Computed values

When As<sub>2</sub>S<sub>5</sub>Sc<sub>8</sub>Se [Immm, no. 71] is calculated with GGA-PBEsol, the density of states within about 0.4 eV of the Fermi energy is 0.469 states/eV per atom and the mixing enthalpy with respect to Cmmm Sc<sub>4</sub>AsSe<sub>3</sub> and Cmmm Sc<sub>4</sub>AsS<sub>3</sub> is 9.128 meV/atom. We ran r²SCAN on Ge<sub>Si</sub><sup>0</sup> in GeSiSrZn<sub>2</sub> [I4mm, no. 107] (25-site supercell) and found that its density of states within about 0.4 eV of the Fermi energy is 0.184 states/eV per atom. We ran r²SCAN on a neutral Pd interstitial in Pd3S4 [Fd-3m] (56-atom cell) and found that its density of states within about 0.4 eV of the Fermi energy is 0.412 states/eV per atom. When yttrium cobalt tin germanide (YCo<sub>4</sub>Sn<sub>2</sub>Ge<sub>4</sub>) [I-42m, no. 121] is calculated with OFR2, the density of states within about 0.4 eV of the Fermi energy is 0.490 states/eV per atom. We ran GAM on Cl<sub>P</sub> (3-fold site) in yttrium nickel phosphide (Y<sub>2</sub>Ni<sub>12</sub>P<sub>7</sub>) [P-6, no. 174] (on 1 of 14 sublattice sites) and found that its density of states within about 0.4 eV of the Fermi energy is 0.590 states/eV per atom. We ran HSE on the Ca-Zn-In-Ga compound Ca<sub>2</sub>Zn<sub>4</sub>InGa<sub>3</sub> [P-4m2, no. 115] and found that its density of states within about 0.4 eV of the Fermi energy is 0.284 states/eV per atom. We ran GGA-PBEsol on La4RhPd [P4/mcc] and found that its density of states within about 0.4 eV of the Fermi energy is 1.238 states/eV per atom, its Voigt–Reuss–Hill shear modulus is 6.38 GPa, its isotropic Young's modulus in the Voigt–Reuss–Hill (VRH) scheme is 18.36 GPa, its elastic tensor component C<sub>11</sub> is 77.02 GPa, its elastic tensor component C<sub>12</sub> is 70.10 GPa and its elastic tensor component C<sub>13</sub> is 40.79 GPa. We ran BEEF-vdW on AlGe<sub>4</sub>Pb<sub>2</sub>SnTi<sub>8</sub> [C2/m, no. 12] and found that its density of states within about 0.4 eV of the Fermi energy is 0.658 states/eV per atom.